DFT results

[EAM (force field)] Ti in P6/mmm, (10-10) surface, 16.7 Å film: E_surf = 1.26 J/m^2; vs experimental value: Ti (phase not stated): mean surface energy = 1.7 J/m² (high temperature, printed temperature unit doubtful)
[LDA] Nb2C (11-20) surface in P-3m1, 4.7 Å thick (remark: doubtful: it includes the strain energy of another functional's geometry): E_surf = 3.45 J/m^2
[PBE] LuF3 (11-20) surface in P-3m1, 5.8 Å thick: E_surf = 0.44 J/m^2
[LDA] MgZnO2 (11-20) surface in R-3m, 8.9 Å thick: E_surf = 2.10 J/m^2
[PBEsol] ThCr2Si2-type BaNi2As2 (101) surface, 11.5 Å thick: E_surf = 0.79 J/m^2
[WC] LiAgF2 (110) surface in Pmn21, 8.5 Å thick: E_surf = 0.25 J/m^2
[PBEsol] PtNiGe2 (100) surface in Pmn21, 3.6 Å thick: E_surf = 1.17 J/m^2
[RPBE] In2GaPAs2 (010) surface in Cm, 8.3 Å thick (remark: doubtful: it includes the strain energy of another functional's geometry): E_surf = 0.39 J/m^2
[LDA] HfO2 in P42/nmc, (100) surface, 14.1 Å film: E_surf = 1.50 J/m^2
[LDA] ScInN2 (11-20) surface in R-3m, 8.2 Å thick (remark: doubtful: it includes the strain energy of another functional's geometry): E_surf = 2.39 J/m^2
[MACE-MPA-0 (machine-learned potential)] FeCoB in Fmmm, (110) surface, 3.5 Å film: E_surf = 2.62 J/m^2
[MACE-MPA-0+D3(BJ) (machine-learned potential)] CdZnO2 (11-20) surface in R3m, 5.0 Å thick: E_surf = 0.97 J/m^2
[r2SCAN] Cs2TiBrICl4 (100) surface in I4mm, 11.1 Å thick (remark: doubtful: it includes the strain energy of another functional's geometry): E_surf = 0.09 J/m^2
[PBE] cubic K2PtBr6 (111) surface, 6.1 Å thick: E_surf = 0.05 J/m^2
[r2SCAN+rVV10] InGaSb2 (11-20) surface in P3m1, 6.7 Å thick (remark: doubtful: it includes the strain energy of another functional's geometry): E_surf = 0.53 J/m^2
[SevenNet-0 (machine-learned potential)] GeSiO4 in P21/c, (010) surface, 8.7 Å film: E_surf = 0.85 J/m^2